{"compound": "Na2Cu4S3 (sodium copper sulfide)", "space_group": "C2/m", "system": "neutral Na-site vacancy (13-fold site), 36-atom cell, from the pure elements", "method": "DFT (PBEsol)", "remark": "doubtful: it relaxed to a cell whose proportions differ from the given one's by over 8%", "energy of formation [eV]": 1.66}
{"compound": "Li2HfO3 (lithium hafnium oxide)", "space_group": "C2/c", "system": "(010) face, 8.9 Å film", "method": "HSE06@PBE", "calculated bandgap energy [eV]": 4.83}